{"formula": "Zn–O cleavage by H3PO4(aq) in Zn(OH)(H2O)2–OZn(OH)(H2O)2 (In, Ga, Zn or Sn oxide model cluster, e.g. for IGZO or ITO)", "case": "extra explicit waters: 3, etchant: 1 M, path: new group binds to the metal first", "xc": "ωB97M-V/C-PCM//B3LYP-D4", "remark": "this method missed its lab check; the metal has fewer neighbors than in many solids, so may react far more easily than its film; the metal may hold too few waters; ωB97M-V's barriers on metals are below measured ones; forms with a further bridge, which can be much lower, were left out", "Gibbs energy of activation at 25 °C taken as the largest increase from the reactants or any preceding minimum [kJ/mol]": 38.7, "log₁₀(k_TST/s⁻¹) per bond (25 °C, [etchant] = 1 M)": 6.0}
{"formula": "Ge(GeH3)F2-H + HO2⁻ reaction (aqueous Ge–H oxidation, Ge cluster model)", "case": "1 M etchant, +3 explicit H2O, multi-step oxidation", "xc": "PBE0-D3(BJ)/SMD//B3LYP-D4", "remark": "this method missed its lab check; ωB97M-V's barriers for Ge and SiGe are far above those from measured etch rates", "Gibbs energy of activation at 25 °C taken as the largest increase from the reactants or any preceding minimum on or off the reaction path [kJ/mol]": 103.7, "log₁₀(k_TST/s⁻¹) per bond (25 °C, [etchant] = 1 M)": -5.4}
{"formula": "aqueous cleavage of the Si-Si bond of Si(NH2)3-SiH3 (a cluster model of silicon-rich nitride) by HF", "case": "with 3 extra explicit water molecules and 1 M etchant, via an associative route other than the lowest route identified", "xc": "LC-ωPBE-D3(BJ)/SMD//B3LYP-D4", "remark": "this method missed its lab check", "Gibbs energy of activation at 25 °C taken as the largest increase from the reactants or any preceding minimum [kJ/mol]": 69.8}
{"formula": "aqueous cleavage of the Si-O bond of Si(OH)3-OAl(OH)3⁻ (a cluster model of a silicate of Al) by F⁻", "case": "with 3 extra explicit water molecules and 1 M etchant, via an associative route other than the lowest route identified", "xc": "r2SCAN-D4/SMD//B3LYP-D4", "remark": "this method missed its lab check; continuum solvation is poor at so high a charge; the metal has fewer neighbors than in many solids, so may react far more easily than its film; the metal may hold too few waters; forms with a further bridge, which can be much lower, were left out", "Gibbs energy of activation at 25 °C taken as the largest increase from the reactants or any preceding minimum [kJ/mol]": 89.4}
{"formula": "aqueous H2O2 oxidation of the Si-C bond in a Si(OSiH3)3-CH3 cluster representing low-k SiCOH", "case": "1 M etchant, +3 explicit H2O, multi-step oxidation", "xc": "LC-ωPBE-D3(BJ)/SMD//B3LYP-D4", "remark": "this method missed its lab check", "Gibbs energy of activation at 25 °C taken as the largest increase from the reactants or any preceding minimum [kJ/mol]": 203.4, "log₁₀(k_TST/s⁻¹) per bond (25 °C, [etchant] = 1 M)": -22.8}
{"formula": "water-induced Si–Ge bond scission in aqueous SiH(SiH3)2-GeH3 (a molecular model of SiGe)", "case": "extra explicit H2O: 3, medium: pure water, mechanism: direct with no adduct", "xc": "ωB97M-V/C-PCM//B3LYP-D4", "remark": "this method missed its lab check; ωB97M-V's barriers for Ge and SiGe are far above those from measured etch rates", "Gibbs energy of activation at 25 °C taken as the largest increase from the reactants or any preceding minimum [kJ/mol]": 142.4, "common logarithm of the transition-state theory (TST) rate per bond per second in pure water at 25 °C": -12.1}
{"formula": "aqueous-phase Si–N bond cleavage by H2O, aided by F⁻, in the SiN_x model cluster Si(NH2)3-NH2", "case": "with 3 extra explicit water molecules and 1 M etchant, via an associative route other than the lowest route identified", "xc": "PBE0-D3(BJ)/SMD//B3LYP-D4", "remark": "this method missed its lab check; ωB97M-V's Si-N barriers are far below those from measured etch rates", "Gibbs energy of activation at 25 °C taken as the largest increase from the reactants or any preceding minimum [kJ/mol]": 95.3}
{"formula": "Si-Si bond cleavage in Si(SiH3)2(OH)-SiH3 (a cluster model of silicon) by HF2⁻ in aqueous solution", "case": "extra explicit waters: 2, etchant: 1 M, mechanism: associative", "xc": "DLPNO-CCSD(T)/CBS//B3LYP-D4 plus ωB97M-V/SMD solvation", "remark": "this method missed its lab check", "Gibbs energy of activation at 25 °C taken as the largest increase from the reactants or any preceding minimum [kJ/mol]": 80.6, "log₁₀(k_TST/s⁻¹) per bond (25 °C, [etchant] = 1 M)": -1.3}
{"formula": "aqueous cleavage of the Ge-N bond of Ge(OH)3-NHGeH3 (a cluster model of germanium oxynitride) by F⁻", "case": "extra explicit waters: 3, etchant: 1 M, mechanism: associative", "xc": "ωB97M-V/C-PCM//B3LYP-D4", "remark": "this method missed its lab check", "Gibbs energy of activation at 25 °C taken as the largest increase from the reactants or any preceding minimum [kJ/mol]": 44.3, "log₁₀(k_TST/s⁻¹) per bond (25 °C, [etchant] = 1 M)": 5.0}
{"formula": "aqueous cleavage of the Si-Si bond of Si(OH)3-SiH2CH3 (a cluster model of carbon-doped silicon) by OH⁻", "case": "extra explicit waters: 3, etchant: 1 M, mechanism: associative", "xc": "ωB97M-V/C-PCM//B3LYP-D4", "remark": "this method missed its lab check; B3LYP-D4 and ωB97M-V disagree, so the saddle may be misplaced", "Gibbs energy of activation at 25 °C taken as the largest increase from the reactants or any preceding minimum [kJ/mol]": 43.5, "log₁₀(k_TST/s⁻¹) per bond (25 °C, [etchant] = 1 M)": 5.2}
{"formula": "the aqueous cleavage of the In-N bond of In(OH)2(H2O)-NH2 (a cluster model of InN) by HF", "case": "3 further explicit waters, etchant at 1 mol/L, a path on which the metal first binds the new group", "xc": "r2SCAN-D4/SMD//B3LYP-D4", "remark": "this method missed its lab check; the metal has fewer neighbors than in many solids, so may react far more easily than its film; the metal may hold too few waters; ωB97M-V's barriers on metals are below measured ones", "Gibbs energy of activation at 25 °C taken as the largest increase from the reactants or any preceding minimum [kJ/mol]": 51.9, "log₁₀(k_TST/s⁻¹) per bond (25 °C, [etchant] = 1 M)": 3.7}
{"formula": "H2O2-induced Ge–Ge bond oxidation in a Ge(OH)3-GeH3 cluster modeling elemental Ge under aqueous conditions", "case": "1 M etchant, 3 extra explicit solvent waters, competing path to the lowest found, oxidation in multiple steps", "xc": "ωB97M-V/C-PCM//B3LYP-D4", "remark": "this method missed its lab check; probably too high, as this functional overestimates saddles with a long O-O bond; ωB97M-V's barriers for Ge and SiGe are far above those from measured etch rates", "Gibbs energy of activation at 25 °C taken as the largest increase from the reactants or any preceding minimum [kJ/mol]": 139.4}
{"formula": "aqueous-phase Si–N bond cleavage by H2O, aided by F⁻, in the SiN_x model cluster Si(NHSiH3)2(OH)-NHSiH3", "case": "extra explicit waters: 3, etchant: 1 M, mechanism: associative", "xc": "PBE0-D3(BJ)/SMD//B3LYP-D4", "remark": "this method missed its lab check; ωB97M-V's Si-N barriers are far below those from measured etch rates", "Gibbs energy of activation at 25 °C taken as the largest increase from the reactants or any preceding minimum [kJ/mol]": 92.1, "log₁₀(k_TST/s⁻¹) per bond (25 °C, [etchant] = 1 M)": -3.3}
{"formula": "Ge–Si bond-breaking step for Ge(OSiH3)2(SiH3)-SiH3 + OH⁻ in aqueous solution (cluster model of the SiGe underlying the native oxide)", "case": "extra explicit waters: 3, etchant: 1 M, mechanism: associative", "xc": "LC-ωPBE-D3(BJ)/SMD//B3LYP-D4", "remark": "this method missed its lab check; rough, as its top isn't a saddle; ωB97M-V's barriers for Ge and SiGe are far above those from measured etch rates", "Gibbs energy of activation at 25 °C taken as the largest increase from the reactants or any preceding minimum [kJ/mol]": 85.3, "log₁₀(k_TST/s⁻¹) per bond (25 °C, [etchant] = 1 M)": -2.2}
{"formula": "aqueous cleavage of the Hf-N bond of Hf(NH2)3-NHHf(NH2)3 (a cluster model of a nitrogen-rich nitride of Hf) by H2O2 (keeping its O-O bond)", "case": "explicit solvation by 3 extra H2O, etchant conc. 1 M, alternate mechanism to the lowest found, via initial addition of the new ligand to the metal", "xc": "r2SCAN-D4/SMD//B3LYP-D4", "remark": "this method missed its lab check; the metal has fewer neighbors than in many solids, so may react far more easily than its film; the metal may hold too few waters; ωB97M-V's barriers on metals are below measured ones; forms with a further bridge, which can be much lower, were left out", "Gibbs energy of activation at 25 °C taken as the largest increase from the reactants or any preceding minimum [kJ/mol]": 53.2}
{"formula": "aqueous-phase reaction of GeH3-OH with F⁻ that breaks the Ge–O bond", "case": "extra explicit waters: 3, etchant: 1 M, mechanism: associative", "xc": "ωB97M-V/C-PCM//B3LYP-D4", "remark": "this method missed its lab check; rough, as its top isn't a saddle", "Gibbs energy of activation at 25 °C taken as the largest increase from the reactants or any preceding minimum [kJ/mol]": 87.4, "log₁₀(k_TST/s⁻¹) per bond (25 °C, [etchant] = 1 M)": -2.5}